We ran GGA-PBEsol on a substitutional Ge impurity at the C site in Zr4CN3 (P4/mmm, #123) (1/4 substitution) and found that its density of states within about 0.4 eV of the Fermi level is 0.308 states/eV per atom. When a substitutional Au impurity at the Pt site in Ga3PtZr4 (Pmm2, #25) (1/4 substitution) is calculated with optB86b-vdW, the density of states within about 0.4 eV of the Fermi level is 0.735 states/eV per atom. We ran AM05 on a substitutional Pb impurity at the Bi site in BiIn2Ni2 (P3m1, #156) (1/6 substitution) and found that its density of states within about 0.4 eV of the Fermi level is 0.493 states/eV per atom. We ran HSE06 hybrid DFT on a neutral Mo vacancy in V3Mo2Rh (P4/mmm) (24-atom cell) and found that its density of states within about 0.4 eV of the Fermi level is 0.587 states/eV per atom. When a neutral Hf vacancy (8-fold site) in Hf2Te3 (R-3) (30-atom cell) is calculated with DFT-LDA, the density of states within about 0.4 eV of the Fermi level is 0.450 states/eV per atom. We ran vdW-DF3-opt2 on NiAs-type titanium(II) sulfide and found that its density of states within about 0.4 eV of the Fermi level is 0.643 states/eV per atom. We ran r2SCAN+SOC on a neutral vacant C site (site 1 of 8) in MoTa4Si3C8 (P3m1, #156) (48-atom simulation cell) and found that its density of states within about 0.4 eV of the Fermi level is 0.431 states/eV per atom. When ZrCoSi (Pnma) is calculated with r2SCAN+rVV10, the density of states within about 0.4 eV of the Fermi level is 0.650 states/eV per atom.